Calculations on the gas-phase reaction Mo(CO)5 + Si(OH)(NH2)3 → MoH(OSi(NH2)3)(CO)5 (second reactant: a molecular model of a silanol on nitride; surface modeled: silicon nitride) with r2SCAN-D4//ωB97X-D3(BJ) (remark: not checked against measurements; the pair has a much lower bound form, so the molecule may stay on the site instead; the product's new H bridges the metal and a ligand's carbon) yield a Δ_rH(298 K) of 24.9 kJ mol⁻¹.
With ωB97M-V//PBE0-D3(BJ), we obtain for the gas-phase reaction W(OMe)6 + NH3 → W(NH2)(OMe)5 + MeOH (remark: not checked against measurements) a ΔH_rxn at 298 K of 49.4 kJ mol⁻¹, a Gibbs free energy of reaction at 298 K and 1 bar of 45 kJ mol⁻¹, a Gibbs free energy of reaction at 500 K and 1 bar of 40 kJ mol⁻¹ and a Gibbs free energy of reaction at 700 K and 1 bar of 34 kJ mol⁻¹.
With r2SCAN-D4//PBE0-D3(BJ), we obtain for the gas-phase reaction Ga(NEt2)3 + H2O → Ga(NEt2)2(OH) + HNEt2 (remark: not checked against measurements) a ΔH_rxn at 298 K of -27.9 kJ mol⁻¹.
Calculations on the gas-phase reaction HN(CH3)2 + Si(OH)(OSiH3)3 → H2O + Si(OSiH3)3(N(CH3)2) (second reactant: a molecular model of a lone silanol; surface modeled: silica) with ωB97M-V//ωB97X-D3(BJ) (remark: not checked against measurements) yield a Δ_rH(298 K) of 38.4 kJ mol⁻¹, a ΔG of reaction at 100 °C and 1 bar of 49.0 kJ mol⁻¹, a ΔG of reaction at 200 °C and 1 bar of 52.1 kJ mol⁻¹, a ΔG of reaction at 300 °C and 1 bar of 55.0 kJ mol⁻¹ and a ΔG of reaction at 400 °C and 1 bar of 58.0 kJ mol⁻¹.
Calculations on the gas-phase conversion of RhCl3 to Rh(SiH3)Cl2 via silylation by Si2H6 with release of SiH3Cl with CCSD(T)//ωB97X-D3(BJ) (remark: not checked against measurements; a ground state's spin is unsure; a large T1 diagnostic) yield a Δ_rH(298 K) of -181.7 kJ mol⁻¹.
Calculations on the gas-phase reaction MoF6 + Si(NH2)(OSiH3)3 → Mo(NHSi(OSiH3)3)F5 + HF (second reactant: a molecular model of an amino group on oxide; surface modeled: silicon oxynitride) with PW6B95-D3(BJ)//ωB97X-D3(BJ) (remark: not checked against measurements) yield a Δ_rH(298 K) of 7.8 kJ mol⁻¹.
Calculations on the gas-phase ligand exchange Ti(N(CH3)2)4 + BH3 → TiH(N(CH3)2)3 + BH2N(CH3)2 with PW6B95-D3(BJ)//ωB97X-D3(BJ) (remark: not checked against measurements) yield a Δ_rH(298 K) of -77.5 kJ mol⁻¹.
With ωB97M-V//PBE0-D3(BJ), we obtain for the gas-phase reaction AlHI2 → AlHI + I (remark: not checked against measurements) a Δ_rH(298 K) of 332.2 kJ mol⁻¹.
With r2SCAN-D4//ωB97X-D3(BJ) (ωB97X-V for some structures), we obtain for the gas-phase oxidative addition MoCp(CO)(NO) + Si2H6 → Mo(SiH3)2Cp(CO)(NO) (remark: the same calculation in ωB97M-V missed its lab check on transition metals' reaction enthalpies) a Δ_rH(298 K) of -181.5 kJ mol⁻¹.
Calculations on the gas-phase reaction GeMe3(OEt) → GeHMe3 + MeCHO with ωB97M(2)//PBE0-D3(BJ) (remark: not checked against measurements) yield a ΔH_rxn at 298 K of 105.6 kJ mol⁻¹.
With r2SCAN-D4//ωB97X-D3(BJ), we obtain for the gas-phase silylation WF6 + Si2Cl6 → W(SiCl3)F5 + SiCl3F (remark: not checked against measurements) a Δ_rH(298 K) of 36.7 kJ mol⁻¹.
Calculations on the gas-phase reaction Si(CH3)3(OCH3) + SiF(OSiH3)3 → SiF(CH3)3 + Si(OCH3)(OSiH3)3 (second reactant: a molecular model of a fluoride; surface modeled: silica) with CCSD(T)//ωB97X-D3(BJ) (remark: not checked against measurements) yield a Δ_rH(298 K) of -11.4 kJ mol⁻¹.
Calculations on the gas-phase reaction Al(C2H5)2Cl → AlH(C2H5)Cl + C2H4 with CCSD(T)//PBE0-D3(BJ) (remark: the same calculation in ωB97M-V missed its lab check) yield a Δ_rH(298 K) of 119.2 kJ mol⁻¹.
With ωB97M(2)//PBE0-D3(BJ), we obtain for the gas-phase reaction Al(N(CH3)2)3 → AlH(N(CH3)2)2 + CH3NCH2 (remark: not checked against measurements) a Δ_rH(298 K) of 165.9 kJ mol⁻¹.
With ωB97M-V//PBE0-D3(BJ), we obtain for the gas-phase reaction Ti(OEt)4 → TiH(OEt)3 + MeCHO (remark: not checked against measurements) a ΔH_rxn at 298 K of 202.4 kJ mol⁻¹, a Gibbs free energy of reaction at 298 K and 1 bar of 151 kJ mol⁻¹, a Gibbs free energy of reaction at 500 K and 1 bar of 113 kJ mol⁻¹ and a Gibbs free energy of reaction at 700 K and 1 bar of 74 kJ mol⁻¹.
Calculations on the gas-phase reaction Hf(NiPr2)4 → Hf(NHiPr)(NiPr2)3 + propene with ωB97M(2)//PBE0-D3(BJ) (remark: not checked against measurements) yield a ΔH_rxn at 298 K of 28.8 kJ mol⁻¹.
With ωB97M-V//PBE0-D3(BJ), we obtain for the gas-phase reaction CH3CH(CH3)NCHCHNH → CH3CHNCHCHNH + CH3 a Δ_rH(298 K) of 298.9 kJ mol⁻¹.
With ωB97M-V//PBE0-D3(BJ), we obtain for the gas-phase reaction AsF3 + NH3 → AsF2(NH2) + HF (remark: not checked against measurements) a ΔH_rxn at 298 K of 44.9 kJ mol⁻¹, a Gibbs free energy of reaction at 298 K and 1 bar of 42 kJ mol⁻¹, a Gibbs free energy of reaction at 500 K and 1 bar of 40 kJ mol⁻¹ and a Gibbs free energy of reaction at 700 K and 1 bar of 37 kJ mol⁻¹.
Calculations on the gas-phase conversion of MoOCl3 to MoO(SiCl3)Cl2 via silylation by SiHCl3 with release of HCl with ωB97M-V//ωB97X-D3(BJ) (remark: not checked against measurements) yield a Δ_rH(298 K) of 55.0 kJ mol⁻¹, a ΔG of reaction at 100 °C and 1 bar of 66.2 kJ mol⁻¹, a ΔG of reaction at 200 °C and 1 bar of 70.1 kJ mol⁻¹, a ΔG of reaction at 300 °C and 1 bar of 73.9 kJ mol⁻¹ and a ΔG of reaction at 400 °C and 1 bar of 77.7 kJ mol⁻¹.
With r2SCAN-D4//PBE0-D3(BJ), we obtain for the gas-phase reaction RhH(PF3)4 → RhH(PF3)3 + PF3 (remark: not checked against measurements) a Δ_rH(298 K) of 142.4 kJ mol⁻¹.
Calculations on the gas-phase reaction Ru(PF3)5 → Ru(PF3)4 + PF3 with RPBE//PBE0-D3(BJ) (remark: the same calculation in ωB97M-V missed its lab check) yield a Δ_rH(298 K) of 105.5 kJ mol⁻¹.
With ωB97M-V//PBE0-D3(BJ), we obtain for the gas-phase reaction Te(OEt)2 → Te(OH)(OEt) + C2H4 (remark: not checked against measurements) a ΔH_rxn at 298 K of 63.1 kJ mol⁻¹, a Gibbs free energy of reaction at 298 K and 1 bar of 12 kJ mol⁻¹, a Gibbs free energy of reaction at 500 K and 1 bar of -24 kJ mol⁻¹ and a Gibbs free energy of reaction at 700 K and 1 bar of -60 kJ mol⁻¹.
Calculations on the gas-phase reaction Rh(CH2CHCH2)(CO)2 + HCOOH → Rh(HCOO)(CO)2 + CH3CHCH2 with CCSD(T)//ωB97X-D3(BJ) (remark: the same calculation in ωB97M-V missed its lab check on transition metals' reaction enthalpies) yield a Δ_rH(298 K) of -1.8 kJ mol⁻¹.
With ωB97M-V//ωB97X-D3(BJ), we obtain for the gas-phase protolysis ZrCl4 + CH3OH → Zr(CH3O)Cl3 + HCl (remark: this method missed its lab check on transition metals' reaction enthalpies) a Δ_rH(298 K) of -9.4 kJ mol⁻¹, a ΔG of reaction at 100 °C and 1 bar of -7.8 kJ mol⁻¹, a ΔG of reaction at 200 °C and 1 bar of -6.7 kJ mol⁻¹, a ΔG of reaction at 300 °C and 1 bar of -5.7 kJ mol⁻¹ and a ΔG of reaction at 400 °C and 1 bar of -4.6 kJ mol⁻¹.